{"compound": "nickel monoaluminide", "space_group": "Pm-3m", "system": "vacancy-mediated K diffusion, replacing aluminum, with an aluminum-site vacancy as its partner", "method": "PBEsol on r2SCAN geometries", "remark": "the same calculation in r2SCAN missed its lab check", "extrinsic diffusion activation energy (fixed vacancy concentration) [eV]": 1.58}
{"compound": "ScAl", "space_group": "Pm-3m", "system": "vacancy-mediated Pt diffusion, replacing aluminum, with an aluminum-site vacancy as its partner", "method": "optB86b-vdW on r2SCAN geometries", "remark": "the same calculation in r2SCAN missed its lab check; the whole cell distorts, so it may depend on the cell's size; an upper bound", "extrinsic diffusion activation energy (fixed vacancy concentration) [eV]": 2.24}
{"compound": "CoSi2", "space_group": "Fm-3m", "system": "Ca migration by the vacancy mechanism, on Si's site, paired with a vacancy of Si", "method": "r2SCAN", "remark": "this method missed its lab check; an upper bound", "extrinsic diffusion activation energy (fixed vacancy concentration) [eV]": 0.20}
{"compound": "molybdenum phosphide", "space_group": "P-6m2", "system": "vacancy-mediated Mn diffusion, replacing molybdenum, with a molybdenum-site vacancy as its partner", "method": "optB86b-vdW on r2SCAN geometries", "remark": "the same calculation in r2SCAN missed its lab check", "extrinsic diffusion activation energy (fixed vacancy concentration) [eV]": 3.70}
{"compound": "nickel disilicide", "space_group": "Fm-3m", "system": "vacancy-mediated Ru diffusion, replacing nickel, with a nickel-site vacancy as its partner", "method": "RPBE on r2SCAN geometries", "remark": "the same calculation in r2SCAN missed its lab check; an upper bound", "extrinsic diffusion activation energy (fixed vacancy concentration) [eV]": 3.51}
{"compound": "diniobium nitride", "space_group": "P-31m", "system": "vacancy-mediated Sn diffusion, replacing niobium, with a niobium-site vacancy as its partner", "method": "RPBE on r2SCAN geometries", "remark": "the same calculation in r2SCAN missed its lab check", "extrinsic diffusion activation energy (fixed vacancy concentration) [eV]": 2.72}
{"compound": "vanadium nitride", "space_group": "P-6m2", "system": "vacancy-mediated Ir diffusion, replacing vanadium, with a vanadium-site vacancy as its partner", "method": "PBEsol on r2SCAN geometries", "remark": "the same calculation in r2SCAN missed its lab check", "extrinsic diffusion activation energy (fixed vacancy concentration) [eV]": 2.39}
{"compound": "ditantalum nitride", "space_group": "P-31m", "system": "vacancy-mediated Y diffusion, replacing tantalum, with a tantalum-site vacancy as its partner", "method": "RPBE on r2SCAN geometries", "remark": "the same calculation in r2SCAN missed its lab check", "extrinsic diffusion activation energy (fixed vacancy concentration) [eV]": 3.41}
{"compound": "zirconium nitride", "space_group": "Fm-3m", "system": "vacancy-mediated Fe diffusion, replacing zirconium, with a zirconium-site vacancy as its partner", "method": "optB86b-vdW on r2SCAN geometries", "remark": "the same calculation in r2SCAN missed its lab check", "extrinsic diffusion activation energy (fixed vacancy concentration) [eV]": 2.87}
{"compound": "TiTaN2", "space_group": "I41/amd", "system": "Ag migration by the vacancy mechanism, an ordered alloy, on N's site, paired with a vacancy of N", "method": "optB86b-vdW on r2SCAN geometries", "remark": "the same calculation in r2SCAN missed its lab check", "extrinsic diffusion activation energy (fixed vacancy concentration) [eV]": 2.25}
{"compound": "titanium carbide", "space_group": "Fm-3m", "system": "vacancy-mediated Bi diffusion, replacing titanium, with a titanium-site vacancy as its partner", "method": "PBEsol on r2SCAN geometries", "remark": "the same calculation in r2SCAN missed its lab check; a lower path may be missing", "extrinsic diffusion activation energy (fixed vacancy concentration) [eV]": 2.76}
{"compound": "Ti2AlN", "space_group": "P63/mmc", "system": "vacancy-mediated K diffusion, replacing aluminum, with an aluminum-site vacancy as its partner", "method": "r2SCAN", "remark": "this method missed its lab check", "extrinsic diffusion activation energy (fixed vacancy concentration) [eV]": 0.35}